Computed values

With r²SCAN molecular dynamics, we obtain for a recoiling Si atom in silica (α-quartz structure, bonded to 4 O, 180-atom cell at 0 K, kicked about 3° off the line of one of its bonds, towards that neighbour, 3° from pointing at a bonded neighbour, 109° from the c axis, on a line that passes 0.1 Å from the O atom 1.6 Å ahead, one trajectory after a recoil of 29.7 eV) a residual O vacancy count of 1, a residual Si vacancy count of 0.00, a residual misplaced atom count (interstitial, shifted or anti-site) of 4, a like-atom replacement count of 0.00 and a final PKA displacement of 1.0 angstrom.